tetragonal (P42/nmc) Hf0.5Zr0.5O2 with Sr on 3.12% of the cation sites and compensating vacancies on 1.56% of the O sites (stress-free, one quasi-random Zr16Hf15SrO63 cell) was studied in r2SCAN+rVV10 (remark: the tetragonal cell is distorted, and is tetragonal only on average; the atoms moved further after the cell was relaxed, which leaves some stress), where its effective CN of O equals 3.3 and its mean interatomic distance from O to its bonded neighbors equals 2.140 Å.
antipolar Pbca-ZrO₂ with 3.12% of the host cations replaced by lanthanum and 3.12% by niobium (zero stress, one Zr₃₀LaNbO₆₄ special quasirandom structure (SQS)) was studied in r2SCAN+rVV10, where its effective CN of O equals 3.4 and its mean interatomic distance from O to its bonded neighbors equals 2.147 Å.
Within r2SCAN+rVV10, Mg-doped m-Hf₀.₅Zr₀.₅O₂ (P21/c), 3.12 cat% Mg, with 1.56% compensating O vacancies (+1% biaxial strain relative to the polar phase's (001) plane, lowest-energy orientation for this phase, one Zr₁₆Hf₁₅MgO₆₃ SQS cell) is found to have an effective CN of O of 3.4 and a mean interatomic distance from O to its bonded neighbors of 2.138 Å.
Within r2SCAN+rVV10, Ge-doped monoclinic Hf₀.₅Zr₀.₅O₂ (P21/c) with 6.25% of cation sites substituted (-1% biaxial strain relative to the polar phase's (111) plane, lowest-energy orientation for this phase, one Hf₁₅Zr₁₅Ge₂O₆₄ SQS cell) (remark: the monoclinic phase is strongly distorted) is found to have an effective CN of O of 3.1 and a mean interatomic distance from O to its bonded neighbors of 2.101 Å.
polar orthorhombic (Pca21) HfO2 with La on 6.25% of the cation sites, Si on 3.12% of the cation sites and compensating vacancies on 1.56% of the O sites (stress-free, one quasi-random Hf29La2SiO63 cell) was studied in r2SCAN+rVV10 (remark: a more distorted form of the stress-free polar phase is lower), where its effective CN of O equals 3.2 and its mean interatomic distance from O to its bonded neighbors equals 2.107 Å.
Ga-doped m-Hf₀.₅Zr₀.₅O₂ (P21/c), 18.8 cat% Ga, with 4.69% compensating O vacancies (zero stress, one Hf₁₃Zr₁₃Ga₆O₆₁ special quasirandom structure (SQS)) was studied in r2SCAN+rVV10, where its effective CN of O equals 3.2 and its mean interatomic distance from O to its bonded neighbors equals 2.084 Å.
Within r2SCAN+rVV10, ZrO₂:Y,Mo (12.5 and 6.25 cat%, respectively) in the monoclinic P21/c phase (zero stress, one Zr₂₆Y₄Mo₂O₆₄ special quasirandom structure (SQS)) is found to have an effective CN of O of 3.3 and a mean interatomic distance from O to its bonded neighbors of 2.131 Å.
Within r2SCAN+rVV10, Co-doped antipolar orthorhombic Pbca Hf₀.₅Zr₀.₅O₂ with 6.25% Co on the cation sites and 3.12% charge-compensating O vacancies on the O sites (zero stress, one Hf₁₅Zr₁₅Co₂O₆₂ special quasirandom structure (SQS)) is found to have an effective CN of O of 3.4 and a mean interatomic distance from O to its bonded neighbors of 2.132 Å.
Within r2SCAN+rVV10, Lu,Nb:HfO₂, orthorhombic Pbcn, 12.5% Lu + 12.5% Nb on cation sites (zero stress, one Hf₂₄Lu₄Nb₄O₆₄ special quasirandom structure (SQS)) is found to have an effective CN of O of 2.8 and a mean interatomic distance from O to its bonded neighbors of 2.072 Å.
Within r2SCAN+rVV10, the polar Pca2₁ phase of Hf₀.₅Zr₀.₅O₂ with 6.25 cat.% Gd and compensating vacancies on 1.56% of O sites ((001) thin film under +3% biaxial strain, one quasirandom Hf₁₅Zr₁₅Gd₂O₆₃ supercell) is found to have an effective CN of O of 3.2 and a mean interatomic distance from O to its bonded neighbors of 2.153 Å.
Within r2SCAN+rVV10, polar orthorhombic (Pca21) Hf0.5Zr0.5O2 with Ce on 3.12% of the cation sites (stress-free, one quasi-random Zr16Hf15CeO64 cell) is found to have an effective CN of O of 3.4 and a mean interatomic distance from O to its bonded neighbors of 2.142 Å.
Within r2SCAN+rVV10, t-Hf₀.₅Zr₀.₅O₂:Pb (P42/nmc) with 3.12% Pb on the cation sublattice and 1.56% charge-compensating V_O on the O sublattice (zero stress, one Zr₁₆Hf₁₅PbO₆₃ special quasirandom structure (SQS)) is found to have an effective CN of O of 3.3 and a mean interatomic distance from O to its bonded neighbors of 2.143 Å.
Within r2SCAN+rVV10, t-Hf₀.₅Zr₀.₅O₂:Ni (P42/nmc) with 6.25% Ni on the cation sublattice and 3.12% charge-compensating V_O on the O sublattice (zero stress, one Hf₁₅Zr₁₅Ni₂O₆₂ special quasirandom structure (SQS)) is found to have an effective CN of O of 3.4 and a mean interatomic distance from O to its bonded neighbors of 2.136 Å.
Within r2SCAN+rVV10, the polar Pca2₁ phase of ZrO₂ with 3.12 cat.% Sc and 3.12 cat.% Nb (zero stress, one Zr₃₀ScNbO₆₄ special quasirandom structure (SQS)) is found to have an effective CN of O of 3.4 and a mean interatomic distance from O to its bonded neighbors of 2.140 Å.
Gd,Nb:HfO₂, orthorhombic Pbcn, 3.12% Gd + 3.12% Nb on cation sites (zero stress, one Hf₃₀GdNbO₆₄ special quasirandom structure (SQS)) was studied in r2SCAN+rVV10, where its effective CN of O equals 2.9 and its mean interatomic distance from O to its bonded neighbors equals 2.079 Å.
Within r2SCAN+rVV10, antipolar orthorhombic Pbca Hf₀.₅Zr₀.₅O₂ with a silicon cation fraction of 6.25% (-1% biaxial strain relative to the polar phase's (111) plane, lowest-energy orientation for this phase, one Hf₁₅Zr₁₅Si₂O₆₄ SQS cell) is found to have an effective CN of O of 3.2 and a mean interatomic distance from O to its bonded neighbors of 2.090 Å.
t-Hf₀.₅Zr₀.₅O₂:Ga (P42/nmc) with 6.25% Ga on the cation sublattice and 1.56% charge-compensating V_O on the O sublattice (0% biaxial strain relative to the polar phase's (111) plane, lowest-energy orientation for this phase, one Hf₁₅Zr₁₅Ga₂O₆₃ SQS cell) was studied in r2SCAN+rVV10 (remark: the tetragonal cell is distorted, and is tetragonal only on average), where its effective CN of O equals 3.1 and its mean interatomic distance from O to its bonded neighbors equals 2.117 Å.
Within r2SCAN+rVV10, antipolar orthorhombic ZrO₂ (space group Pbca) in which aluminum and scandium substitute for 3.12% and 3.12% of the cations, respectively, and 1.56% of the oxygen sites are left empty to compensate (zero stress, one Zr₃₀AlScO₆₃ special quasirandom structure (SQS)) is found to have an effective CN of O of 3.4 and a mean interatomic distance from O to its bonded neighbors of 2.134 Å.
the tetragonal polymorph of ZrO₂ (P42/nmc) with 6.25% of its cation sites taken by Si and 6.25% by Ti (zero stress, one Zr₂₈Si₂Ti₂O₆₄ special quasirandom structure (SQS)) was studied in r2SCAN+rVV10 (remark: the tetragonal cell is distorted, and is tetragonal only on average), where its effective CN of O equals 2.9 and its mean interatomic distance from O to its bonded neighbors equals 2.064 Å.
Within r2SCAN+rVV10, polar orthorhombic (Pca21) ZrO2 with Y on 12.5% of the cation sites, Si on 6.25% of the cation sites and compensating vacancies on 3.12% of the O sites (stress-free, one quasi-random Zr26Y4Si2O62 cell) is found to have an effective CN of O of 3.0 and a mean interatomic distance from O to its bonded neighbors of 2.084 Å.
12.5 cat.% La + 6.25 cat.% Ce co-doped tetragonal ZrO₂ (P42/nmc) with compensating O vacancies on 3.12% of O sites (zero stress, one Zr₂₆La₄Ce₂O₆₂ special quasirandom structure (SQS)) was studied in r2SCAN+rVV10 (remark: the tetragonal cell is distorted, and is tetragonal only on average), where its effective CN of O equals 3.3 and its mean interatomic distance from O to its bonded neighbors equals 2.180 Å.
ZrO₂:In,Nb (3.12 and 3.12 cat%, respectively) in the monoclinic P21/c phase (zero stress, one Zr₃₀InNbO₆₄ special quasirandom structure (SQS)) was studied in r2SCAN+rVV10, where its effective CN of O equals 3.4 and its mean interatomic distance from O to its bonded neighbors equals 2.140 Å.
Within r2SCAN+rVV10, t-Hf₀.₅Zr₀.₅O₂:Tb (P42/nmc) with 12.5% Tb on the cation sublattice and 3.12% charge-compensating V_O on the O sublattice (zero stress, one Hf₁₄Zr₁₄Tb₄O₆₂ special quasirandom structure (SQS)) (remark: the tetragonal cell is distorted, and is tetragonal only on average; nearer to cubic than to tetragonal) is found to have an effective CN of O of 3.5 and a mean interatomic distance from O to its bonded neighbors of 2.168 Å.
the tetragonal polymorph of HfO₂ (P42/nmc) with 3.12% of its cation sites taken by Al and 3.12% by Nb (zero stress, one Hf₃₀AlNbO₆₄ special quasirandom structure (SQS)) was studied in r2SCAN+rVV10, where its effective CN of O equals 3.1 and its mean interatomic distance from O to its bonded neighbors equals 2.105 Å.
Within r2SCAN+rVV10, Cr-doped m-Hf₀.₅Zr₀.₅O₂ (P21/c), 12.5 cat% Cr, with 3.12% compensating O vacancies (zero stress, one Hf₁₄Zr₁₄Cr₄O₆₂ special quasirandom structure (SQS)) is found to have an effective CN of O of 3.4 and a mean interatomic distance from O to its bonded neighbors of 2.109 Å.
w-Zn₀.₆₇Mg₀.₃₃O with 2.08% Zr and 2.08% compensating vacancies on the cation sublattice (zero stress, one Zn₃₀Mg₁₆ZrO₄₈ special quasirandom structure (SQS)) was studied in r2SCAN+rVV10, where its effective CN of O equals 3.9 and its mean interatomic distance from O to its bonded neighbors equals 1.970 Å.
6.25 cat.% Sn-doped tetragonal Hf₀.₅Zr₀.₅O₂ (P42/nmc) with 1.56% uncompensated O vacancies per O site (zero stress, one Hf₁₅Zr₁₅Sn₂O₆₃ special quasirandom structure (SQS)) was studied in r2SCAN+rVV10, where its effective CN of O equals 3.2 and its mean interatomic distance from O to its bonded neighbors equals 2.136 Å.
antipolar orthorhombic (Pbca) Hf0.5Zr0.5O2 with Sm on 12.5% of the cation sites and compensating vacancies on 3.12% of the O sites (stress-free, one quasi-random Hf14Zr14Sm4O62 cell) was studied in r2SCAN+rVV10, where its effective CN of O equals 3.3 and its mean interatomic distance from O to its bonded neighbors equals 2.147 Å.
Within r2SCAN+rVV10, wurtzite Zn0.67Mg0.33O with In on 8.33% of the cation sites and compensating vacancies on 4.17% of the cation sites (stress-free, one quasi-random Zn26Mg16In4O48 cell) is found to have an effective CN of O of 3.8 and a mean interatomic distance from O to its bonded neighbors of 1.981 Å.
12.5 cat.% Al + 6.25 cat.% Ge co-doped tetragonal HfO₂ (P42/nmc) with compensating O vacancies on 3.12% of O sites (zero stress, one Hf₂₆Al₄Ge₂O₆₂ special quasirandom structure (SQS)) was studied in r2SCAN+rVV10 (remark: the tetragonal cell is distorted, and is tetragonal only on average), where its effective CN of O equals 3.0 and its mean interatomic distance from O to its bonded neighbors equals 2.052 Å.
antipolar orthorhombic Pbca Hf₀.₅Zr₀.₅O₂ with a carbon cation fraction of 6.25% (zero stress, one Hf₁₅Zr₁₅C₂O₆₄ special quasirandom structure (SQS)) was studied in r2SCAN+rVV10, where its effective CN of O equals 3.1 and its mean interatomic distance from O to its bonded neighbors equals 2.051 Å.
Within r2SCAN+rVV10, Ga-doped m-Hf₀.₅Zr₀.₅O₂ (P21/c), 6.25 cat% Ga, with 1.56% compensating O vacancies (zero stress, one Hf₁₅Zr₁₅Ga₂O₆₃ special quasirandom structure (SQS)) is found to have an effective CN of O of 3.4 and a mean interatomic distance from O to its bonded neighbors of 2.120 Å.